Simulation summary

| Crystal | Case | Functional | Remark | Result |
|---|---|---|---|---|
| FeSi-type ruthenium monosilicide | Ga_Si, growth conditions most conducive to defect formation | r2SCAN with HSE06 band edges | - | formation energy with Fermi level in mid gap 0.34 eV |
| 4H-tin disulfide | V_S, Wyck. 2a, frac. coords. 0 0 0.12 | r2SCAN+rVV10 with HSE06 band edges | further charges may be stable | emission width at 300 K (hole capture at charge +1) 0.45 eV |